thermal ALD of NiAl on Al/Ni-terminated NiAl(110) from Ni(CH2CHCH2)2, then Al(CH3)3, doses: 10 Pa for 2 s then 100 Pa for 10 s, with 5 s purges; a mean-field microkinetic model on optB88-vdW//rev-vdW-DF2 (worse than guessing on published processes) (remark: this model missed its lab check; growth from the precursor alone may be false; the model has no sink for the precursor's carbon, so any that stays limits growth; no growth of NiAl, with solid C favoured; that may be false, as this functional puts deposition too far uphill; the precursor alone deposits more if its residues can form a compound; not yet steady); net growth per cycle of aluminum at a deposition temperature of 300 °C: 0.022 atoms/nm²; net growth per cycle of nickel at a deposition temperature of 300 °C: 0.00 atoms/nm²
TiAl thermal ALD recipe (first pulse: TiI4, second pulse: Al(CH3)3, substrate: Al-terminated γ-TiAl(110)), doses: 10 Pa for 2 s then 100 Pa for 10 s, with 5 s purges; a mean-field microkinetic model on rev-vdW-DF2 (worse than guessing on published processes) (remark: this model missed its lab check; saturation is unsure, as dense layers rebuild the surface; no growth of TiAl, with solid TiC favoured; that may be false, as this functional puts deposition too far uphill; not yet steady); net growth per cycle of aluminum at a deposition temperature of 100 °C: 0.00 atoms/nm²; net growth per cycle of titanium at a deposition temperature of 100 °C: 0.018 atoms/nm²; net growth per cycle of aluminum at a deposition temperature of 200 °C: 0.017 atoms/nm²; net growth per cycle of titanium at a deposition temperature of 200 °C: 0.050 atoms/nm²; net growth per cycle of aluminum at a deposition temperature of 300 °C: 0.029 atoms/nm²; net growth per cycle of titanium at a deposition temperature of 300 °C: 0.00 atoms/nm²
Co(CO)3(NO)/AlCl3/H2 thermal ALD of CoAl (dosed in that order) on Al/Co-terminated CoAl(110), doses: 10 Pa for 2 s then 100 Pa for 10 s then 100 Pa for 10 s, with 5 s purges; a mean-field microkinetic model on optB88-vdW//rev-vdW-DF2 (worse than guessing on published processes) (remark: this model missed its lab check; growth from the precursor alone may be false; the model has no sink for the precursor's carbon, so any that stays limits growth; saturation is unsure, as dense layers rebuild the surface; no growth of CoAl, with solid AlN favoured; that may be false, as this functional puts deposition too far uphill); net growth per cycle of aluminum at a deposition temperature of 100 °C: 0.00 atoms/nm²; net growth per cycle of cobalt at a deposition temperature of 100 °C: 0.00 atoms/nm²
thermal ALD of RhAl on Al/Rh-terminated RhAl(110) from RhCl3, then AlH3(N(CH3)3), doses: 10 Pa for 2 s then 100 Pa for 10 s, with 5 s purges; a mean-field microkinetic model on r2SCAN+rVV10//rev-vdW-DF2 (worse than guessing on published processes) (remark: this model missed its lab check; growth from the precursor alone may be false; saturation is unsure, as dense layers rebuild the surface; the cycles deposit an excess of the co-reactant's metal, off the film's composition, with solid C favoured; the amount may depend on the film's assumed reach; the co-reactant alone keeps depositing its own metal); net growth per cycle of aluminum at a deposition temperature of 200 °C: 48 atoms/nm²; net growth per cycle of rhodium at a deposition temperature of 200 °C: 5.2 atoms/nm²; net growth per cycle of aluminum at a deposition temperature of 300 °C: 11000 atoms/nm²; net growth per cycle of rhodium at a deposition temperature of 300 °C: 22 atoms/nm²
thermal ALD of RuAl on Al-terminated RuAl(100) from Ru(Me-amd)2(CO)2, then AlH(CH3)2, doses: 10 Pa for 2 s then 100 Pa for 10 s, with 5 s purges, Me-amd: N,N'-dimethylacetamidinate; a mean-field microkinetic model on r2SCAN+rVV10//rev-vdW-DF2 (worse than guessing on published processes) (remark: this model missed its lab check; depends on steps whose barriers are unknown; growth from the precursor alone may be false; the precursor already loosens a ligand as it lands; the model has no sink for the precursor's carbon, so any that stays limits growth; some by-products' volatility is assumed; no growth of RuAl, with solid C favoured; that may be false, as this functional puts deposition too far uphill; not yet steady); net growth per cycle of aluminum at a deposition temperature of 100 °C: 0.00 atoms/nm²; net growth per cycle of ruthenium at a deposition temperature of 100 °C: 0.00 atoms/nm²
thermal ALD of Al3Sc on Al/Sc-terminated Al3Sc(111) from Sc(acac)3, then AlH3(N(CH3)3), doses: 10 Pa for 2 s then 100 Pa for 10 s, with 5 s purges, acac: acetylacetonate; a mean-field microkinetic model on rev-vdW-DF2 (worse than guessing on published processes) (remark: this model missed its lab check; the model has no sink for the precursor's carbon, so any that stays limits growth; saturation is unsure, as dense layers rebuild the surface; the cycles deposit an excess of the co-reactant's metal, with solid AlN favoured); net growth per cycle of aluminum at a deposition temperature of 300 °C: 1.2e+07 atoms/nm²; net growth per cycle of scandium at a deposition temperature of 300 °C: 0.0093 atoms/nm²
thermal ALD of CuAl2 on Al-terminated θ-CuAl2(001) from Cu(dmap)2, then Al(N(CH3)2)3, then H2, doses: 10 Pa for 2 s then 100 Pa for 10 s then 100 Pa for 10 s, with 5 s purges, dmap: 1-dimethylamino-2-propoxide; a mean-field microkinetic model on RPBE//rev-vdW-DF2 (worse than guessing on published processes) (remark: this model missed its lab check; the precursor already loosens a ligand as it lands; the model has no sink for the precursor's carbon, so any that stays limits growth; saturation is unsure, as dense layers rebuild the surface; no growth of CuAl2, with solid Al2O3 favoured; that may be false, as this functional puts deposition too far uphill); net growth per cycle of aluminum at a deposition temperature of 100 °C: 0.00 atoms/nm²; net growth per cycle of copper at a deposition temperature of 100 °C: 0.00 atoms/nm²; net growth per cycle of aluminum at a deposition temperature of 300 °C: 0.00 atoms/nm²; net growth per cycle of copper at a deposition temperature of 300 °C: 0.00 atoms/nm²
thermal ALD of Al3Ti on Al-terminated Al3Ti(110) from Ti(N(CH3)2)2Cl2, then Al(N(CH3)2)3, then H2, doses: 10 Pa for 2 s then 100 Pa for 10 s then 100 Pa for 10 s, with 5 s purges; a mean-field microkinetic model on RPBE//rev-vdW-DF2 (worse than guessing on published processes) (remark: this model missed its lab check; growth from the precursor alone may be false; the model has no sink for the precursor's carbon, so any that stays limits growth; saturation is unsure, as dense layers rebuild the surface; no growth of Al3Ti, with solid TiC favoured; that may be false, as this functional puts deposition too far uphill; not yet steady); net growth per cycle of aluminum at a deposition temperature of 100 °C: -0.024 atoms/nm²; net growth per cycle of titanium at a deposition temperature of 100 °C: 0.00 atoms/nm²; net growth per cycle of aluminum at a deposition temperature of 200 °C: -0.089 atoms/nm²; net growth per cycle of titanium at a deposition temperature of 200 °C: -0.017 atoms/nm²